Calculated properties

Ta3WSi2 (#5), As replacing Si (next to 2 Si and 8 Ta), 12.5% As doping; PBE; density of states within about 0.4 eV of the Fermi level: 0.644 states/eV per atom
Bi2Sb2SeTe5 (C2/m), sheet, 1 layer; HSE06@PBE; theoretical smallest direct gap: 1.363 eV
O3-NaRhO2, Mg replacing Na, doped with 25% magnesium and biaxially strained by -3% in the (0001) plane; PBEsol; lattice constant c: 15.43 Å; mean distance from the doped site to its 6 nearest neighbours: 2.138 Å; change in volume per atom: -2.263 %
Li2Ag3Au3 (#187), Ga replacing Li (site 2 of 2), 16.7% Ga doping; PBE+D4 (remark: doubtful: the k-mesh, or the interpolation on it, may be too coarse); density of states within about 0.4 eV of the Fermi level: 0.304 states/eV per atom
CdB2H8 (#102); PET-OMat-S+D3(BJ) (machine-learned potential); volume: 9.3 Å³/atom
(001) Pd2Ga surface (#62), 11.7-Å-thick slab; PBEsol; density of states within about 0.2 eV of the Fermi level: 0.409 states/eV per atom
V2SbTeS (P21/m); SevenNet-l3i5 (machine-learned potential); shear modulus (Hill average): 28.32 GPa; Young's modulus (Hill average): 71.15 GPa
Y2ScAlN4 (#8); PBE; volume: 12.4 Å³/atom
HfZrN2Cl2 (#160), atomically thin sheet, 1 ML; SevenNet-l3i5+D3(BJ) (machine-learned potential); cleavage energy: 0.32 J/m2
(110) LaSO surface (#64), 5.4-Å-thick slab; r²SCAN; electron affinity: 1.69 eV
TiMoN2 (#187), neutral Ti on the Mo site, relative to the pure elements, supercell of 36 atoms; PBE; defect formation energy: -2.36 eV
Heusler LiAg2Sn (#225); PBE; density of states within about 0.4 eV of the Fermi level: 0.246 states/eV per atom